Computed values

formula	space group	case	functional	remark	overall reaction energy per atom removed [eV]
β-phase ZrF₄(1̄11)	-	reaction Zr* + 4 F* + 4 HBr(g) → Zr vacancy + ZrBr4(g) + 4 HF(g) at a top Zr atom (originally bonded to 6 F), 1.80 nm² surface cell	ωB97M-V//r2SCAN+rVV10	r2SCAN+rVV10 missed its lab check on which materials etch	3.59
bulk AgCl	Fm-3m	etch reaction AgCl(s) + H(Me2amd)(g) → Ag(Me2amd)(g) + HCl(g) (Me2amd = N,N'-dimethylacetamidinate)	RPBE//r2SCAN+rVV10	only r2SCAN+rVV10 has a lab check's verdict	2.19
fluorinated rutile SnO₂(110) slab with 9.3 surface F per nm²	-	reaction Sn* + 4 F* + 2 HNMe2(g) → Sn vacancy + SnF2(NMe2)2(g) + 2 HF(g) at a top Sn atom (originally bonded to 5 O and 1 F), 1.29 nm² surface cell	ωB97M-V//r2SCAN+rVV10	r2SCAN+rVV10 missed its lab check on which materials etch; sensitive to the slab's thickness	6.72
F-covered bixbyite Y₂O₃(111) with 3.1 F atoms per nm²	-	reaction Y* + 3 F* + 3 HNMe2(g) → Y vacancy + Y(NMe2)3(g) + 3 HF(g) at a top Y atom (originally bonded to 3 O and 3 F), 1.94 nm² surface cell	HSE06-D3(BJ)//r2SCAN+rVV10	r2SCAN+rVV10 missed its lab check on which materials etch	12.73